| compound | space group | functional | V/N [Å³/atom] |
|---|---|---|---|
| Sr₃Ni₂P₃ | Cmcm, orthorhombic | r2SCAN | 21.0 |